r2SCAN run on iridium oxide (IrO2) [Pa-3, cubic], (1 1 1) slab finished: r²SCAN adsorption energy of H2O = -1.59 eV, r²SCAN adsorption energy of NH3 = -2.12 eV, ΔE_ad(H2O) − ΔE_ad(NH3) from DFT with r²SCAN = 0.53 eV
r2SCAN run on Zr2O2N [P-3m1, trigonal] finished: bulk modulus = 205 GPa